DFT results

the reaction CH3N(CH3)CH2CN(CH3)CH3* → CH3N(CH2)CH2CN(CH3)CH3* + H* on Co(0001)
functional: rev-vdW-DF2
remark: not checked against measurements
reaction energy (each species adsorbed separately): -0.10 eV